Simulation summary

| compound | symmetry | functional | remark | result |
|---|---|---|---|---|
| tetragonal YBaCuFeO5 | P4mm, No. 99 | r²SCAN | not the ground state | density of states within about 0.2 eV of the Fermi level 0.110 states/eV per atom; spin polarisation near the Fermi level 32.30 %; largest spin moment on one atom 3.779 μB |
| cubic IrPtSi | F-43m, No. 216 | vdW-DF3-opt2 | - | density of states within about 0.2 eV of the Fermi level 0.297 states/eV per atom; mean Fermi velocity 10.48 10⁵ m/s; shear modulus (Hill average) 89.74 GPa; Young's modulus (Hill average) 239.9 GPa; elastic constant C11 457.0 GPa; elastic constant C12 139.2 GPa |